Within vdW-DF2, a cobalt substitutional on molybdenum in copper molybdate-III (1 in every 4 substituted) (remark: not the ground state; doubtful: the moment doesn't fit the electron count, so bands are partly filled on this k-mesh) is found to have a net spin moment of the cell of 3.688 μB and a largest spin moment on one atom of 1.153 μB.
Within r2SCAN, a neutral Mg-on-La antisite in MgLa2VO6 (R-3) (30-atom cell) is found to have a net spin moment of the cell of 2 μB and a largest spin moment on one atom of 0.822 μB.
Within WC, Ta substituting for Sr in SrCaGe (P31m) (1 in 9) is found to have a net spin moment of the cell of 0.923 μB and a largest spin moment on one atom of 0.122 μB.
A neutral arsenic vacancy defect (site 8 of 8) in Al3GaAs4 (R3m, #160) (48-atom simulation cell) was studied in WC (remark: doubtful: the moment doesn't fit the electron count, so bands are partly filled on this k-mesh), where its net spin moment of the cell equals 0.765 μB and its largest spin moment on one atom equals 0.073 μB.
Within HSE06, an iridium substitutional on lead in rock salt lead(II) sulfide (x_Ir = 6.25%) (remark: doubtful) is found to have a net spin moment of the cell of 1 μB and a largest spin moment on one atom of 0.313 μB.
Within OFR2, a neutral V vacancy in scheelite-type YVO4 (I41/a) (24-atom cell) is found to have a net spin moment of the cell of 5 μB and a largest spin moment on one atom of 0.887 μB.
Neutral interstitial hydrogen in melilite-type CoBa2Ge2O7 (24-atom simulation cell) was studied in r2SCAN, where its net spin moment of the cell equals 5 μB and its largest spin moment on one atom equals 2.532 μB.
Within LDA, Nb substituting for Si in Cu2HgSiS4 (Pmn21) (1 in 4) is found to have a net spin moment of the cell of 0.926 μB and a largest spin moment on one atom of 0.511 μB.